single W adatom on the Mo(110) surface alloy with 25 at.% Al in the outermost layer by r²SCAN+rVV10 (remark: not checked against measurements; the added element's arrangement is assumed) => hopping diffusion barrier in the easiest direction 1.571 eV
Ir/Cu(100) (single adatom, 1.5% biaxial compression) by RPBE (remark: not checked against measurements) => hopping diffusion barrier in the easiest direction 1.059 eV, barrier for exchange with a surface atom 0.758 eV